Simulation summary

crystal; space group; theory; ΔE_f [eV atom⁻¹]
Cs2SrTa2O7; C2/c; r²SCAN; -2.85
K2CaMgF6; Fm-3m; r²SCAN; -3.64
Tb5O4I3Cl4; R-3; r2SCAN+rVV10; -3.04
Re2TcB; Cmcm; r²SCAN; -0.26